DFT results

PBEsol+DMFT run on sulvanite NbCu3Te4 [P-43m] finished: maximum PM-phase persistent d-shell moment = 0.033 μB, maximum equal-time d-shell moment = 1.744 μB
PBEsol+DMFT run on CrS4Zr4 [I4/m] finished: maximum PM-phase persistent d-shell moment = 0.496 μB, maximum equal-time d-shell moment = 1.735 μB, quasiparticle mass enhancement = 1.142
PBEsol+DMFT run on CaRhAs [P42/mmc] finished: maximum PM-phase persistent d-shell moment = 0.119 μB, maximum equal-time d-shell moment = 1.139 μB, quasiparticle mass enhancement = 1.172
PBEsol+DMFT run on MnSbSrZn [P4/nmm] (remark: not the ground state) finished: maximum PM-phase persistent d-shell moment = 3.140 μB, maximum equal-time d-shell moment = 3.376 μB
PBEsol+DMFT run on CrPPd5 [P4/mmm] finished: maximum PM-phase persistent d-shell moment = 4.214 μB, maximum equal-time d-shell moment = 4.323 μB
PBEsol+DMFT run on VSe [P63/mmc] (remark: not the ground state) finished: maximum PM-phase persistent d-shell moment = 2.948 μB, maximum equal-time d-shell moment = 3.098 μB
PBEsol+DMFT run on MoCl6 [P-31m], at 1 GPa finished: maximum PM-phase persistent d-shell moment = 0.071 μB, maximum equal-time d-shell moment = 1.698 μB
PBEsol+DMFT run on Al2GaGeRhSc3Sn [Pm] finished: maximum PM-phase persistent d-shell moment = 0.020 μB, maximum equal-time d-shell moment = 1.156 μB, quasiparticle mass enhancement = 1.009
PBEsol+DMFT run on Al4CoFeIr4Ni2Zr4 [I-42m], under biaxial strain of +1.5% in the (001) plane finished: maximum PM-phase persistent d-shell moment = 0.750 μB, maximum equal-time d-shell moment = 1.808 μB, quasiparticle mass enhancement = 1.711
PBEsol+DMFT run on AgAlPtRh [F-43m], at a pressure of 5 GPa finished: maximum PM-phase persistent d-shell moment = 0.108 μB, maximum equal-time d-shell moment = 1.167 μB, quasiparticle mass enhancement = 1.107
PBEsol+DMFT run on niobium disulfide (NbS2) [R3m] finished: maximum PM-phase persistent d-shell moment = 0.245 μB, maximum equal-time d-shell moment = 1.695 μB, quasiparticle mass enhancement = 1.144
PBEsol+DMFT run on CdCu2O3 [Pmmn] finished: maximum PM-phase persistent d-shell moment = 0.826 μB, maximum equal-time d-shell moment = 0.933 μB